crystal, space group, system, theory, remark, result, measured
carbon dioxide (CO2), "Cmce, orthorhombic", -, r2SCAN+rVV10, doubtful, unit cell dimension a 5.285 angstrom; lattice parameter b 4.755 angstrom; unit cell dimension c 6.433 angstrom, -
Pb3CdS2Se2, "R-3m, rhombohedral", -, DFT (r2SCAN), -, unit cell dimension a 4.200 angstrom; unit cell dimension c 41.28 angstrom; density 7.551 g/cm^3; average distance from each atom to its closest neighbor 2.946 angstrom, -
Ti3Ir2PdGaAl2, Amm2, -, DFT (r2SCAN), -, unit cell dimension a 3.028 angstrom; lattice parameter b 12.47 angstrom; unit cell dimension c 7.259 angstrom; density 9.185 g/cm^3; average distance from each atom to its closest neighbor 2.597 angstrom, -
PbCdSe2, P3m1, at 2 GPa, hybrid DFT (HSE06), -, unit cell dimension a 4.317 angstrom; unit cell dimension c 23.88 angstrom; density 6.173 g/cm^3; average distance from each atom to its closest neighbor 2.727 angstrom; smallest first-neighbour distance of cadmium 2.614 angstrom; maximum first-shell Cd–neighbour separation r_max 2.686 angstrom, -
Y2TaN3O, "Immm, orthorhombic", at 5 GPa, hybrid DFT (HSE06), -, unit cell dimension a 3.846 angstrom; lattice parameter b 3.946 angstrom; unit cell dimension c 12.14 angstrom; density 7.511 g/cm^3; average distance from each atom to its closest neighbor 2.043 angstrom; smallest first-neighbour distance of yttrium 2.166 angstrom, -
CsIF2, "P63/mmc, hexagonal", -, hybrid DFT (HSE06), -, unit cell dimension a 4.942 angstrom; density 3.629 g/cm^3; average distance from each atom to its closest neighbor 2.334 angstrom, -
MnB4, Pnnm, +1% biaxial strain in the (100) plane, DFT (PBEsol), -, unit cell dimension a 4.553 angstrom; lattice parameter b 5.391 angstrom; unit cell dimension c 2.949 angstrom; density 4.504 g/cm^3; average distance from each atom to its closest neighbor 1.783 angstrom; smallest first-neighbour distance of boron 1.725 angstrom, unstrained MnB4 (monoclinic): density 4.45 g/cm³ (theoretical density from lattice)
InB3N4, "Amm2, orthorhombic", -, hybrid DFT (HSE06), -, unit cell dimension a 2.640 angstrom; lattice parameter b 7.074 angstrom; unit cell dimension c 8.317 angstrom; density 4.346 g/cm^3; average distance from each atom to its closest neighbor 1.526 angstrom; smallest first-neighbour distance of nitrogen 1.321 angstrom, -